Computed values

According to DFT (r2SCAN), Li2MgBr4 (Cmmm) has a Br 4p orbital occupancy per atom of 5.7 and a mean energy of the filled bromine 4p states measured from the valence band edge of -1.31 eV.
According to DFT (r2SCAN), the scandium antimonide Sc₄Sb₃ (C2/m) has a Sc 3d orbital occupancy per atom of 1.8, an occupied Sc 3d band centre relative to E_F of -2.01 eV, a Sb 5s orbital occupancy per atom of 1.6, an occupied Sb 5s band centre relative to E_F of -9.78 eV, a Sb 5p orbital occupancy per atom of 4.0 and an occupied Sb 5p band centre relative to E_F of -2.97 eV.
At the r2SCAN+rVV10 level, the potassium uranium titanium selenide K₂U₂TiSe₆ (C2/m) shows a K 3p orbital occupancy per atom of 6.0, an occupied K 3p band centre relative to E_F of -14.78 eV, a U 6d orbital occupancy per atom of 2.3, a U 5f orbital occupancy per atom of 2.9, an occupied U 5f band centre relative to E_F of -0.93 eV and a Ti 3d orbital occupancy per atom of 2.6.
According to DFT (r2SCAN), the nickel rhodium sulfide Ni₃Rh₃S₈ (R3̄m) has a Ni 3d orbital occupancy per atom of 8.6, an occupied Ni 3d band centre relative to E_F of -2.31 eV, a Rh 4d orbital occupancy per atom of 7.8, an occupied Rh 4d band centre relative to E_F of -3.06 eV, a S 3p orbital occupancy per atom of 4.5 and an occupied S 3p band centre relative to E_F of -4.29 eV.
At the DFT (r2SCAN) level, BaIrCuAl₅ intermetallic (Imm2) shows a Ba 5p orbital occupancy per atom of 5.9, an occupied Ba 5p band centre relative to E_F of -13.23 eV, an Ir 5d orbital occupancy per atom of 8.3, an occupied Ir 5d band centre relative to E_F of -3.26 eV, a Cu 3d orbital occupancy per atom of 9.7 and an occupied Cu 3d band centre relative to E_F of -3.96 eV.
According to DFT (r2SCAN), YZn4 (I4/mmm) has an Y 4d orbital occupancy per atom of 3.1, an occupied Y 4d band centre relative to E_F of -2.57 eV, a Zn 3d orbital occupancy per atom of 10 and an occupied Zn 3d band centre relative to E_F of -7.86 eV.
According to DFT (r2SCAN), BaMo₂O₁₁Se₂ (Cmc2₁) has an O 2p orbital occupancy per atom of 4.8 and a mean energy of the filled oxygen 2p states measured from the valence band edge of -2.30 eV.
According to DFT (r2SCAN), Sr2MoO5 (C2/m) has a Mo 4d orbital occupancy per atom of 3.4, a mean energy of the filled molybdenum 4d states measured from the valence band edge of -5.30 eV, an O 2p orbital occupancy per atom of 5.0 and a mean energy of the filled oxygen 2p states measured from the valence band edge of -3.01 eV.
At the DFT (r2SCAN) level, the nickel ruthenium arsenide NiRuAs (P2₁/m) shows an As 4p orbital occupancy per atom of 3.5 and an occupied As 4p band centre relative to E_F of -5.63 eV.
According to DFT (r2SCAN), LaAu2AlGe (P4/nmm) has a La 5d orbital occupancy per atom of 2.2, an occupied La 5d band centre relative to E_F of -2.51 eV, a La 4f orbital occupancy per atom of 0.2, an occupied La 4f band centre relative to E_F of -1.96 eV, an Au 5d orbital occupancy per atom of 9.5 and an occupied Au 5d band centre relative to E_F of -5.35 eV.
At the r2SCAN+U+rVV10 level, CoS₂O₆F₂ (cobalt(II) fluorosulfate) (P3̄) shows a F 2p orbital occupancy per atom of 5.4 and a mean energy of the filled fluorine 2p states measured from the valence band edge of -5.61 eV.
According to DFT (r2SCAN), SrCa₁₄Y intermetallic (Amm2) has an Y 4d orbital occupancy per atom of 2.3 and an occupied Y 4d band centre relative to E_F of -0.62 eV.